First-principles data

| formula | symmetry | theory | energy of formation [eV/atom] |
|---|---|---|---|
| Cs3Ba2Mg3I13 | P63/m | r²SCAN | -1.62 |
| Ni3BBrO8 | R-3m | r2SCAN+U | -0.79 |
| BaSr2Tc2O7 | I4/mmm | r²SCAN | -2.54 |
| SrGaS3 | C2 | r2SCAN+rVV10 | -1.44 |